rhombohedral AlBiO3 was studied in r2SCAN, where its reflectance at 589 nm equals 17.62 %, its refractive index at 589 nm equals 2.447, its extinction coefficient at 589 nm equals 0.000, its refractive index at 193 nm equals 2.562, its extinction coefficient at 193 nm equals 1.830 and its onset of strong absorption (10 per μm) equals 3.986 eV.
Ag3AuIn4O8 (silver gold indium oxide) [R-3m, No. 166] was studied in SevenNet-l3i5+D3(BJ) (machine-learned potential), where its bulk modulus equals 120 GPa.
As_N (site 6 of 7) in Hf2Ti2Cr3N7 (hafnium titanium chromium nitride) [R3m, No. 160] (14.3% As) was studied in AM05, where its density of states within about 0.4 eV of the Fermi level equals 0.439 states/eV per atom, its spin polarisation near the Fermi level equals -7.40 %, its net spin moment of the cell equals 4.866 μB and its largest spin moment on one atom equals 2.312 μB.
The (001) surface of Pt5Ni4 [C2/m] (7.6 Å film) was studied in r2SCAN+rVV10, where its net magnetic moment equals 0.60 μB per atom.
Within mBEEF, Nb_Hf (site 1 of 2) in hafnium indium carbide [R3m, No. 160] (1 in 14) (remark: doubtful: it includes the strain energy of another functional's geometry) is found to have a substitution energy of 0.61 eV.
Within mBEEF, B_i⁰ in Co-Ga compound CoGa5 [I4/mcm, No. 140] (24-atom cell) is found to have a density of states within about 0.4 eV of the Fermi level of 0.228 states/eV per atom.
Bi substituting for Te in AgCd2AlTe4 [I-42m] (1 in 16) was studied in rVV10 (remark: doubtful), where its net spin moment of the cell equals 0.314 μB and its largest spin moment on one atom equals 0.095 μB.
Sn2Hg3RbCsS8 [P1, No. 1] was studied in HISS+SOC, where its mean electron effective mass equals 0.34 electron masses.